Simulation summary

r2SCAN gives C$_{2}$Ga$_{2}$Nb$_{2}$Ta (space group P6$_{3}$/mmc) a ΔE$_{f}$ of -0.6 eV per atom.